DFT results

polar orthorhombic (Pca21) HfO$_{2}$ with Ta on 12.5% of the cation sites and N on 6.25% of the anion sites, fully relaxed Hf$_{28}$Ta$_{4}$O$_{60}$N$_{4}$ supercell, one special quasi-random structure | r²SCAN+rVV10 | average Born effective charge of Ta 6.06 e | average Born effective charge of Hf 5.25 e | average Born effective charge of O -2.64 e | average Born effective charge of N -3.18 e
cation-anion co-doped m-ZrO$_{2}$ (P21/c), Ta on 6.25% of cation sites, N on 3.12% of anion sites, fully relaxed Zr$_{30}$Ta$_{2}$O$_{62}$N$_{2}$ supercell, one special quasi-random structure | r²SCAN+rVV10 | average Born effective charge of Ta 6.09 e | average Born effective charge of Zr 5.33 e | average Born effective charge of O -2.67 e | average Born effective charge of N -3.26 e
(Mg, Ta) co-doped monoclinic ZrO$_{2}$ (P21/c) with 3.12% Mg and 6.25% Ta on the cation sites, fully relaxed Zr$_{29}$Ta$_{2}$MgO$_{64}$ supercell, one special quasi-random structure | r²SCAN+rVV10 | average Born effective charge of Ta 6.30 e | average Born effective charge of Zr 5.30 e | average Born effective charge of Mg 2.41 e | average Born effective charge of O -2.64 e
(Sr, Ta) co-doped monoclinic ZrO$_{2}$ (P21/c) with 3.12% Sr and 6.25% Ta on the cation sites, fully relaxed Zr$_{29}$Ta$_{2}$SrO$_{64}$ supercell, one special quasi-random structure | r²SCAN+rVV10 | average Born effective charge of Ta 6.30 e | average Born effective charge of Zr 5.32 e | average Born effective charge of Sr 2.61 e | average Born effective charge of O -2.65 e